Calculated properties

Calculations on Na<sub>Al</sub> in zinc-blende aluminum phosphide with DD-RSH-CAM yield a Na off-site displacement, q = +1 of 0.12 Å.